Computed values

[DFT (r2SCAN)] Zr2Cr3Fe in Amm2: magnetic moment = 0.23 μ_B/atom
[DFT (r2SCAN)] Ni5Pt6 in P2/m: magnetic moment = 0.63 μ_B/atom
[DFT (r2SCAN)] BaLaSi in Pnma: magnetic moment = 0.29 μ_B/atom
[DFT (r2SCAN)] NiIr5 in Cmmm: magnetic moment = 0.24 μ_B/atom